Computed values

formula	space group	method	result	measured
SnF4	I4/mmm	r²SCAN	density ρ 4.94 g/cc; signed distance to the hull of all other phases (positive above) -529 meV per atom; energy of cohesion 3.98 eV atom⁻¹	density = 4.75 g/cm³, cohesive energy = 3.69 eV per atom (heats of formation)
Nb2Se3(10-1) surface	P2_1/m	r²SCAN	specific surface energy 0.15 J m-2	-
InI	Cmcm	HSEsol	theoretical energy band gap 1.39 eV	-
Fe2PdS4	C2/m	r2SCAN+rVV10	formation enthalpy -0.42 eV atom⁻¹	-